Simulation summary

* filled skutterudite LaOs4P12 (space group Im-3, no. 204), crystal structure from r2SCAN: r2SCAN + Boltzmann transport with a constant relaxation time (remark: this method missed its lab check on Hall coefficients for a constant mean free path) ordinary weak-field Hall coefficient at 295 K (negative if electron-like) 14.9 ×10⁻¹⁰ m³/C